Calculated properties

1. GeO8SnTi2 in Immm: GGA-PBE (remark: doubtful: the cell and its end members may not have kept one structure) energy of mixing from TiSnO4 and TiGeO4 in the Cmmm structure 7.486 meV/atom